## MgHg4S5 (I-4m2)
HSE06 results
lattice thermal conductivity in its best direction at 300 K by the Boltzmann equation in HSE06: 1.85 W/(m K)

## Au₂GeO₃ (Cmc2₁, no. 36), temperature: 300
HSE06 results
lattice thermal conductivity in its best direction at 300 K by the Boltzmann equation in HSE06: 5.38 W/(m K)
mean lattice thermal conductivity with one isotope of each element at 300 K by the Boltzmann equation in HSE06: 4.84 W/(m K)
share of the heat-carrying phonons' scattering that is by four-phonon collisions at 300 K by the Boltzmann equation in HSE06: 14.6 %
free path beyond which half of the heat is carried at 300 K by the Boltzmann equation in HSE06: 22.6 nm
lattice thermal conductivity along a at 300 K by the Boltzmann equation in HSE06: 5.38 W/(m K)
lattice thermal conductivity along b at 300 K by the Boltzmann equation in HSE06: 4.57 W/(m K)

## RuAs₄ (C2/m, no. 12), temperature: 300
HSE06 results
lattice thermal conductivity in its best direction at 300 K by the Boltzmann equation in HSE06: 40.14 W/(m K)
mean lattice thermal conductivity with one isotope of each element at 300 K by the Boltzmann equation in HSE06: 32.79 W/(m K)
share of the heat-carrying phonons' scattering that is by four-phonon collisions at 300 K by the Boltzmann equation in HSE06: 3.7 %
free path beyond which half of the heat is carried at 300 K by the Boltzmann equation in HSE06: 99.4 nm
lattice thermal conductivity along a at 300 K by the Boltzmann equation in HSE06: 31.77 W/(m K)
lattice thermal conductivity along b at 300 K by the Boltzmann equation in HSE06: 40.14 W/(m K)

## Ga₂Sr₃O₆ (I4/mmm, no. 139)
HSE06 results
lattice thermal conductivity in its best direction at 300 K by the Boltzmann equation in HSE06: 5.62 W/(m K)